Simulation summary

According to MS0, substitutional antimony on the sulfur site in SO3 (sulfur trioxide) (P21/c) (substituted fraction x = 1/8) has a net spin magnetic moment per cell of 1 μB and a maximum site-projected spin moment of 0.713 μB.
According to vdW-DF-cx, Cr substituting for In (site 1 of 2) in ε-InSe (P-6m2) (6.25% Cr) (remark: doubtful: the moment doesn't fit the electron count, so bands are partly filled on this k-mesh) has a net spin magnetic moment per cell of 3.109 μB and a maximum site-projected spin moment of 3.225 μB.